DFT results

Within Stillinger-Weber (force field), Cd1 Hg1 Te4 Zn2 [R3m, #160] (under biaxial strain of +1.5% in the (0001) plane) is found to have a mean atomic volume of 31 A^3/atom.
Ba1 Ni9 Sb5 [P6_3/mmc, #194] was studied in PBE, where its lattice parameter a equals 7.117 Å and its length of lattice vector c equals 11.99 Å.
2H-AgAlO2 (under biaxial strain of +0.5% in the (0001) plane) was studied in PBE+D3(BJ) (remark: doubtful), where its harmonic mean of the directional hole effective masses equals 2.401 m₀.
Ge1 Pt6 Si2 [P-6, #174] was studied in PBEsol, where its density ρ equals 16.39 g/cm³, its average nearest-neighbor distance ⟨dNN⟩ equals 2.457 Å, its lattice parameter a equals 6.547 Å, its length of lattice vector c equals 3.546 Å and its average distance from the Pt site to the atoms in its nearest-neighbour shell equals 2.689 Å.
Within PBE, Ba2 Bi2 Zn1 [Ibam, #72] (under biaxial strain of -3% in the (010) plane) (remark: doubtful: the gap is so narrow that the bands may be crossed or inverted) is found to have a calculated E_gap of 0.1 eV.
Within PBE, HfTiSn2O8 [P3m1] (+1% uniaxial strain along [0001]) is found to have a strain-induced change in total energy of 0.442 meV atom⁻¹ and a σ_uniaxial (tensile > 0) of 0.552 GPa.
Within PET-OMat-S (machine-learned potential), CdZrNSb [P3m1] is found to have a minimum optical phonon frequency ω_min at the Γ point (imaginary modes negative) of 50.11 1/cm.
Within LDA, Ge1 Te1 [P6_3mc, #186] is found to have a ΔEf of 0.1 eV/atom. When Ge1 Te1 (R3m) is measured, the formation enthalpy is -7.8 kcal/mol (298 K).